With DFT (r2SCAN), we obtain for V₆Mo₅Pd (Immm, no. 71) an atomic volume of 14.2 Å³/atom.
With r2SCAN+rVV10, we obtain for YAuGeTe3 (P21/m) a zz component of the Y electric-field-gradient tensor in its principal axis system of 2.15 ×10²¹ V/m², a η of the EFG at Y of 0.94, a zz component of the Ge electric-field-gradient tensor in its principal axis system of -3.89 ×10²¹ V/m², a η of the EFG at Ge of 0.02, a magnitude of e²qQ/h at the Ge site of 18.4 MHz and a highest Ge NQR frequency of 3.07 MHz.
Calculations on LaCu2Ga (R-3m) with DFT (r2SCAN) yield a 4s-projected electron count per Ga site in the occupied bands of 1.2, a centroid of the occupied Ga 4s PDOS (EF = 0) of -6.95 eV, a 4p-projected electron count per Ga site in the occupied bands of 2.7 and a centroid of the occupied Ga 4p PDOS (EF = 0) of -2.60 eV.
With DFT (r2SCAN), we obtain for V₂Ni₅Ru (Pbam, no. 55) an orbital-resolved DOS at EF for V 3d (eV⁻¹ per V atom) of 0.85, an orbital-resolved DOS at EF for Ni 3d (eV⁻¹ per Ni atom) of 0.24 and an orbital-resolved DOS at EF for Ru 4d (eV⁻¹ per Ru atom) of 0.15.
With r2SCAN+U shifted to the HSE06 gap, we obtain for orthorhombic lanthanum ferrite (Pnma, no. 62) a refractive index along the a axis at 589 nm of 2.32, a RI at 589 nm (along b) of 2.31 and a nc(589 nm) of 2.34.
With r2SCAN+rVV10, we obtain for In₂HfI₄Br₂ (C2/m, no. 12) a 4p-projected electron count per Br site in the occupied bands of 5.3 and an occupied Br 4p band center relative to the valence band maximum of -2.27 eV.
With DFT (r2SCAN), we obtain for CaZn₄Ga₃ (P4/mmm, no. 123) an average Bader volume per Ca atom of 14.4 Å^3, an average Bader volume per Zn atom of 17.3 Å^3 and an average Bader volume per Ga atom of 20.6 Å^3.
With DFT (r2SCAN), we obtain for CsCl-type TaW a ratio of absorption cross-section to particle volume for a small sphere suspended in water at wavelengths of 400 to 700 nm of 14 μm²/μm³ and a ratio of absorption cross-section to particle volume for a small sphere suspended in water at wavelengths of 700 to 1350 nm of 4.6 μm²/μm³.
Calculations on BaCu2Ga (P63/mmc) with DFT (r2SCAN) yield a formation energy of -0.25 eV per atom.
Calculations on C₁₈H₁₀BrFNNiS₁₀ (P1, no. 1) with r2SCAN+rVV10 yield a conduction-band density-of-states effective mass of 11 m_0, an effective conduction band density of states (300 K) of 9.8e+20 per cm³, an energy of the next same-spin conduction band above the lowest conduction band of 0.65 eV, a hole mass of 19 m_0, a valence band DOS mass of 10 m_0 and an effective density of states in the valence band at room temperature of 8e+20 per cm³.
Calculations on MgHf₂Zr₃ (P4/mmm, no. 123) with DFT (r2SCAN) yield a (ρλ)_max (worst transport axis) of 24.6 ×10⁻¹⁶ Ω m².
Calculations on S₂O₅F₂ (P4̄2₁c, no. 114) with r2SCAN+rVV10 yield a conduction-band density-of-states effective mass of 0.76 m_0, an effective conduction band density of states (300 K) of 1.7e+19 per cm³, an energy separation to the next conduction band of 0.76 eV, a hole mass of 29 m_0, a valence band DOS mass of 24 m_0 and an effective density of states in the valence band at room temperature of 3e+21 per cm³.